When Ga migration by the vacancy mechanism in Ru2Al3 in I4/mmm (on Al's site, paired with a vacancy of Al, rich limits set by the pure elements or spontaneous vacancies, ignoring other compounds) is calculated with optB86b-vdW on r²SCAN geometries (remark: the same calculation in r2SCAN missed its lab check; an upper bound; diffusion in real samples may be far faster), the Ru-rich activation energy for diffusion via equilibrium vacancies is 2.63 eV and the Al-rich activation energy for diffusion via equilibrium vacancies is 3.75 eV.
We ran optB88-vdW//rev-vdW-DF2 on the reaction Ir(MeCp)(chd)* + H* → Ir(chd)* + MeCpH* on Ir(100) (MeCpH: 1-methylcyclopentadiene, chd: 1,3-cyclohexadiene) (remark: the same calculation in rev-vdW-DF2 missed its lab check; an adsorbate's ring lies on the surface, and has nearly left its metal; the saddle is only one stage's, and another may be higher; the barrier may be far too high, as the path may not begin at the reactant's lowest pose; DFT didn't follow the whole path) and found that its barrier height from the separately adsorbed reactants is 1.01 eV.
When the reactant complex of the gas-phase protolysis Cu(hfac)(cod) + CH3OH → Cu(CH3O)(cod) + Hhfac (singlet; Hhfac: hexafluoroacetylacetone (enol), cod: 1,5-cyclooctadiene, hfac: hexafluoroacetylacetonate) is calculated with PW6B95-D3(BJ)//ωB97X-D3(BJ) (remark: not checked against measurements), the H − H(separated reactants) at 298 K is -30.0 kJ mol⁻¹.
We ran r²SCAN+rVV10 on a lone chromium (Cr) atom on free-standing pristine monolayer 1H-WSe₂, lattice stretched 2% in both in-plane directions (where the atom settles on the sheet) (remark: this method missed its lab check) and found that its absolute out-of-plane displacement from the sheet mid-plane is 3.36 Å.
When Pᵢ in ordered AlSb₀.₁₂₅As₀.₈₇₅ in F4̄3m (chemically ordered alloy, growth conditions giving the lowest formation energy, Δμ(P) = -0.95 eV with respect to elemental P) is calculated with r²SCAN with HSE06 band edges (remark: a lower state may be missing; not checked against measurements), the formation energy in the +2 charge state with the Fermi level at the valence band maximum is 3.22 eV, the formation energy in the +1 charge state with the Fermi level at the valence band maximum is 3.06 eV and the formation energy in the -1 charge state with the Fermi level at the valence band maximum is 4.78 eV.
We ran r²SCAN molecular dynamics on the recoil ejection of Mo from the surface of initially adsorbate-free Mo(110) slab with H added at an areal density of 1.2 nm⁻² (outward normal kick of 7.981 eV, Mo site with 10 Mo-Mo and 1 Mo-H bonds to the surface, 1.11 Å down from the uppermost atom, 0.84 nm² surface cell at 0 K, one trajectory) and found that its potential energy change ΔV at 13.99 fs along the trajectory is 0.94 eV, its potential energy change ΔV at 27.19 fs along the trajectory is 2.09 eV, its potential energy change ΔV at 42.59 fs along the trajectory is 3.21 eV, its potential energy change ΔV at 60.19 fs along the trajectory is 4.32 eV, its potential energy change ΔV at 79.99 fs along the trajectory is 5.37 eV and its potential energy change ΔV at 106.39 fs along the trajectory is 6.32 eV.
When Ru_In in bixbyite In₂O₃ (In site surrounded by 6 O atoms averaging 2.18 Å away, m_tot(q = +2) = 3 μB, m_tot(q = +1) = 2 μB) is calculated with DD-r²SCAN (remark: such values missed their lab check), the free-to-bound emission linewidth at 0 K (electron capture in charge state +2) is 0.46 eV.
We ran harmonic transition-state theory on r²SCAN+rVV10//rev-vdW-DF2 on the step ZrCl₄* + SiCl₃* → ZrCl₃* + SiCl₄* on the Si-terminated (021) facet of ZrSi₂ (axes c < a < b) (remark: the same calculation in rev-vdW-DF2 missed its lab check on barriers; close to its periodic image, so may depend on the cell's size; a lower path, on which other bonds change too, may exist; further bonds break past the saddle) and found that its log10 of the forward rate constant in s⁻¹ at 200 °C, per site at unit coverages is -4.4, its log10 of the forward rate constant in s⁻¹ at 300 °C, per site at unit coverages is -1.4, its log10 of the forward rate constant in s⁻¹ at 400 °C, per site at unit coverages is 0.7 and its log10(k_rev/s⁻¹) at 300 °C, per site at unit coverages is 6.4.
We ran RPBE on r²SCAN geometries on Zr on Ta's site in TaN in P-62m (the lowest of the inequivalent sites, rich limits set by the pure elements or spontaneous vacancies, ignoring other compounds) (remark: not checked against measurements; may not be converged with the cell's size) and found that its heat of solution of bulk zirconium at the Ta-rich limit is -1.40 eV and its heat of solution of bulk zirconium at the N-rich limit is -3.37 eV.
When Pdᵢ in ordered AlSb₀.₇₅As₀.₂₅ in P4̄3m (ordered compound, μ_i set to the pure elements) is calculated with rev-vdW-DF2 with HSE06 band edges (remark: a lower state may be missing; not checked against measurements), the defect formation energy E^f for a mid-gap Fermi level is 0.43 eV and the ground-state defect charge for E_F − E_V = E_g/2 is 0.00 e.
When a Cl atom (bonded to 3 Pd of the surface) of the adsorbed product of the step WCl5 → WCl4* + Cl* on bare Pd(111) slab (surface coverage 0.95 nm⁻²) is calculated with RPBE ΔSCF on r²SCAN+rVV10 geometries (remark: not checked against measurements; the product may have lower forms), the ΔBE(Cl 2p3/2) vs. Cl bonded to H in HCl(g) (adsorbate-free surface work function Φ added) is -4.26 eV.
When a freestanding [100]-oriented nanowire, 0.48 nm in diameter, of AlOs in Pm3̄m (modeled as a periodic Al₂Os₂ cell of 4 atoms) is calculated with PBEsol on rescaled r²SCAN geometries (remark: not checked against measurements), the excess energy with respect to bulk at 0 K is 2.217 eV/atom and the surface excess energy based on nominal area at 0 K is 3.16 J/m2.
When the P_Ge–Hf_Ge center in alpha-quartz GeO₂ in P3₁21 (charge +1, C1 symmetry, local vibrational mode: the 4th highest of 9, mostly of atoms other than the defect's P) is calculated with r²SCAN (remark: its lab check passed, but had no case like this; may lie within the host's longitudinal optical band), the harmonic wavenumber shift Δν for ¹⁸O-for-¹⁶O substitution at one oxygen atom 1.55 Å from the defect's phosphorus is -35.0 cm⁻¹.
We ran r²SCAN on Ga at the coincidence interface of Mo(110) with N-terminated TiN(111) (substituting on the most open Mo site, one solute atom per 0.98 nm², matched at 14:13 surface cells, rotated by 0.8°, TiN strained by 0.2% and -2.7%) (remark: not checked against measurements; an idealized interface, with no sites tried inside the TiN) and found that its energy change on moving the solute from a substitutional site in bulk Mo to the segregation site is -0.18 eV.
We ran TASK on a near-interface Si vacancy in Si₂N₂O/Si(001) (5.0 Å into the Si from interface 2, Si coordination 4) (remark: one site in one model; shallow levels aren't counted; a nearby site is lower; a lower state of another sort isn't counted) and found that its charge state of lowest formation energy with E_F at the silicon valence band edge is 0.00 e and its thermodynamically stable charge state for E_F at the Si CBM is -1 e.
When Co_Mg in MgO (charge 0, spin 3/2, about D2h symmetry, nucleus: O with 5 Mg at 2.09 to 2.10 Å and 1 Co at 2.12 Å, 2.12 Å from the atom with the most spin, mean of 2 alike) is calculated with HSE06, the isotropic ¹⁷O hyperfine constant A_iso is -11.3 MHz, the axial component of the ¹⁷O hyperfine tensor, (A∥ − A_iso)/2 is -2.50 MHz, the nuclear quadrupole coupling constant of ¹⁷O is -1.11 MHz, the quadrupole asymmetry parameter is 0.54, the net unpaired spin inside the atomic Voronoi polyhedron is 0.047 electrons and the net s-electron spin within the atom's projector augmented-wave sphere is 0.004 electrons.